First-principles data

Compound; Functional; Energy from the start [eV]
Si: the Si(001) surface with 4 O and 1 H added, structure bd8baf; PBEsol; -6.80
HfO2: monoclinic HfO2 with 2 C and 2 F added, and 2 O removed, structure f0a300; PBEsol; -0.67
ZrO2: monoclinic ZrO2 with 3 O removed, in charge state +1, structure 14e62f; PBEsol; 0.06
α-quartz SiO2 after addition of 1 N and 2 H and removal of 1 O (configuration 143377); PBEsol; -0.46
Al2O3: α-Al2O3 with 1 C, 2 O and 2 H added, and 1 Al removed, in charge state −1, structure 065e8f; r²SCAN; -2.89
GaN: GaN with 4 H added, structure b1bb3e; PBEsol; -4.24
Ge: the Ge(001) surface with 1 O, 2 P and 2 H added, structure dd66a4; PBEsol; -2.46
InSe: monolayer InSe with 1 Au and 2 O added, and 1 Se removed, structure d7d4e5; PBEsol; -2.32